Q: What does r2SCAN meta-GGA give for v_Sc (q = 0) (next to 3 C) in Sc8C3N in R-3m (calculated in a cell of 24 atoms)?
A: The mean outward NN displacement Δr around the defect is 0.130 Å and the maximum host-atom displacement is 0.130 Å.

Task: estimate the r2SCAN meta-GGA result for a neutral Si vacancy (site 4 of 8) in Zr3Ti4NiSi8 in Pm (32-atom cell).
Answer: mean outward NN displacement Δr around the defect -0.001 Å and maximum host-atom displacement 0.148 Å

Q: What does r2SCAN meta-GGA give for v_Ti (q = 0) (site 2 of 3) in Ti5Ga2N3 in R-3m (calculated in a cell of 40 atoms)?
A: The mean outward NN displacement Δr around the defect is 0.078 Å and the maximum host-atom displacement is 0.089 Å.

Task: estimate the r2SCAN meta-GGA result for a neutral Ag vacancy (site 4 of 5) in Mg3Ag12Al in P4/mmm (32-atom cell).
Answer: mean outward NN displacement Δr around the defect -0.039 Å and maximum host-atom displacement 0.111 Å